Computed values

Compound & Symmetry & System & Theory & Remark & E_surf [J/m²] \\
\hline
ordered In0.6Ga0.4As0.2Sb0.8(100) & Imm2 & film thickness 4.4 Å & HSE06 & doubtful: it includes the strain energy of another functional's geometry & 0.38 \\
RbAlPH & P63mc & (11-20) surface, 7.9 Å film & PBEsol & - & 0.53 \\
TiV4Pt5(110) & P4/mmm & film thickness 7.6 Å & SevenNet-l3i5 (machine-learned potential) & - & 2.08 \\
ZrPdGe(001) & Pnma & film thickness 7.7 Å & r2SCAN & - & 2.22 \\
Ba3Ag4Sn2(010) & C2/m & film thickness 9.6 Å & HSE06 & doubtful: it includes the strain energy of another functional's geometry & 0.59 \\
Ga5Ge(010) & Cmmm & film thickness 6.0 Å & HISS & doubtful: it includes the strain energy of another functional's geometry & 0.60 \\
Ba2MoO4 & I4/mmm & (001) surface, 6.7 Å film & r2SCAN & - & 0.51 \\
lead titanate(010) & C2/m & film thickness 5.7 Å & r²SCAN+rVV10 & - & 0.87 \\